First-principles data

* YPo in Fm-3m, no. 225, neutral yttrium monovacancy (V(Y)), 32-atom host supercell: hybrid DFT (HSE06) density of states within about 0.4 eV of the Fermi level 0.561 states/eV per atom
* Rb2AuBr4 in P4/mmm, no. 123: vdW-DF3-opt1 density of states within about 0.4 eV of the Fermi level 0.295 states/eV per atom